DFT results

Crystal & Theory & Remark & E$_{seg}$ relative to the same defect in bulk Al$_{3}$Sc (negative = bound) [eV] \\
\hline
diffusion of the pair of substitutional Nb and a vacancy on Al sites along the Σ5 (210)[001] symmetric tilt grain boundary in L12 Al3Sc & PBEsol & not checked against measurements & -1.25 \\